First-principles data

[r²SCAN] Al3GaSb3As in R3m, No. 160: hole effective mass (harmonic mean over directions) = 0.166 mₑ
[r²SCAN] ZnMgSe2 in I-42d, No. 122: hole effective mass (harmonic mean over directions) = 0.419 mₑ, total energy with respect to the P-4m2 structure = -4.21 meV/atom
[DFT-LDA] GaPt2Ti2Sb in I-42d, No. 122: hole effective mass (harmonic mean over directions) = 0.889 mₑ
[r²SCAN] RbAuH2I4 in I222: hole effective mass (harmonic mean over directions) = 1.170 mₑ
[PBEsol+D3] Ga2AuAgSe4 in P2/m, No. 10: hole effective mass (harmonic mean over directions) = 0.540 mₑ, shear modulus (VRH average) = 6.26 GPa, Young's modulus (Voigt–Reuss–Hill average) = 16.63 GPa, highest zone-center phonon frequency of the computed cell = 288.5 1/cm, mixing enthalpy with respect to P42/m AuGaSe2 and P42/m AgGaSe2 = 1.838 meV/atom, Poisson's ratio ν_H in the Hill approximation = 0.328
[GGA-PBEsol] AgLi2F3 in Immm, No. 71: hole effective mass (harmonic mean over directions) = 1.447 mₑ
[TASK] BiCuK2 in Cmcm, No. 63: hole effective mass (harmonic mean over directions) = 1.727 mₑ
[HLE16] CdCaO2 in R-3m, No. 166: hole effective mass (harmonic mean over directions) = 1.099 mₑ
[BEEF-vdW] ZnKSO4F in C2/c, No. 15 (remark: doubtful): hole effective mass (harmonic mean over directions) = 3.876 mₑ
[r²SCAN] Sr4TeS3 in Pm-3m: hole effective mass (harmonic mean over directions) = 0.468 mₑ, highest zone-center phonon frequency of the computed cell = 192.9 1/cm, mixing enthalpy with respect to Fm-3m SrS and Fm-3m SrTe = 87.66 meV/atom
[optB86b-vdW] Sr4SbCl5 in Immm, No. 71 (remark: doubtful): hole effective mass (harmonic mean over directions) = 0.523 mₑ
[GLLB-SC] SnMg2SiP4 in I-4, No. 82: hole effective mass (harmonic mean over directions) = 0.564 mₑ
[r2SCAN+rVV10] MnCaTe2O8 in C2/m, No. 12: hole effective mass (harmonic mean over directions) = 0.450 mₑ, maximum spin magnetic moment on a single atom = 2.597 Bohr magnetons
[r²SCAN] TlZnInI2Br4 in C2: hole effective mass (harmonic mean over directions) = 0.803 mₑ
[GGA-PBEsol] CdIn2PbO6 in R3 (remark: doubtful: the gap is so narrow that the bands may be inverted): hole effective mass (harmonic mean over directions) = 2.128 mₑ
[DFT-LDA] Zn5SSe3Te in R3m, No. 160: hole effective mass (harmonic mean over directions) = 0.248 mₑ
[GGA-PBEsol] Be2CdSe2Te in Cmc21: hole effective mass (harmonic mean over directions) = 0.311 mₑ, shear modulus (VRH average) = 30.96 GPa, Young's modulus (Voigt–Reuss–Hill average) = 79.83 GPa, Poisson's ratio ν_H in the Hill approximation = 0.289, polycrystalline P-wave velocity = 4.419 km s⁻¹
[optPBE-vdW] CdMgSeTe in I212121, No. 24: hole effective mass (harmonic mean over directions) = 0.324 mₑ
[r²SCAN] Al2AsSb in C222: hole effective mass (harmonic mean over directions) = 0.273 mₑ
[r²SCAN] SnNa2GeCl6 in R3, No. 146: hole effective mass (harmonic mean over directions) = 1.849 mₑ, shear modulus (VRH average) = 3.70 GPa, Young's modulus (Voigt–Reuss–Hill average) = 9.56 GPa, C11 = 13.95 GPa, C12 = 7.91 GPa
[r²SCAN] Hg2Ag4Si2Te5Se3 in P1, No. 1: hole effective mass (harmonic mean over directions) = 0.351 mₑ, shear modulus (VRH average) = 10.12 GPa, Young's modulus (Voigt–Reuss–Hill average) = 27.36 GPa, mixing enthalpy with respect to Pmn21 Ag2HgSiTe4 and Pmn21 Ag2HgSiSe4 = 5.760 meV/atom, Poisson's ratio ν_H in the Hill approximation = 0.352, polycrystalline P-wave velocity = 2.670 km s⁻¹
[r²SCAN] TlAgNa2Cl6 in R3, No. 146 (remark: doubtful): hole effective mass (harmonic mean over directions) = 2.218 mₑ
[r²SCAN] Li2LuBiTe4 in P2/m: hole effective mass (harmonic mean over directions) = 0.291 mₑ
[mBJ] SnMg2GeAs2P2 in C2, No. 5: hole effective mass (harmonic mean over directions) = 0.371 mₑ
[r²SCAN] SnLi2GeS4 in Cm, No. 8 (remark: doubtful): hole effective mass (harmonic mean over directions) = 0.673 mₑ
[LMBJ] Sc2CaO4 in P21/m, No. 11 (remark: doubtful): hole effective mass (harmonic mean over directions) = 1.520 mₑ
[DFT-LDA] Co4Nb3TaSi4 in P-43m, No. 215: hole effective mass (harmonic mean over directions) = 0.548 mₑ, shear modulus (VRH average) = 119.1 GPa, Young's modulus (Voigt–Reuss–Hill average) = 303.2 GPa, highest zone-center phonon frequency of the computed cell = 387.5 1/cm, mixing enthalpy with respect to F-43m NbCoSi and F-43m TaCoSi = -0.205 meV/atom, Poisson's ratio ν_H in the Hill approximation = 0.273
[DFT-LDA] CsYSeTe in R3m: hole effective mass (harmonic mean over directions) = 0.373 mₑ
[TASK] PdRb2OSe in Imm2, No. 44: hole effective mass (harmonic mean over directions) = 1.589 mₑ
[r²SCAN] Bi3Li12Sb in Pm-3m, No. 221: hole effective mass (harmonic mean over directions) = 0.252 mₑ, mixing enthalpy with respect to Fm-3m Li3Sb and Fm-3m Li3Bi = 0.945 meV/atom
[r2SCAN+D3(BJ)-ATM] NbTaSrBa3O9 in P3m1, No. 156 (remark: doubtful): hole effective mass (harmonic mean over directions) = 1.858 mₑ
[r2SCAN+D4] LiRb3Cs2F6 in C2, No. 5 (remark: doubtful): hole effective mass (harmonic mean over directions) = 3.747 mₑ